DFT results

Hg2Zn3S4Se (R3m), (11-20) surface, 5.9 Å film by GGA-PBEsol -> ionization potential 5.92 eV
GeBiSbTe₄ (R3m, No. 160), free-standing 2D crystal, 2 ML by rev-vdW-DF2 (remark: doubtful) -> ionization potential 4.93 eV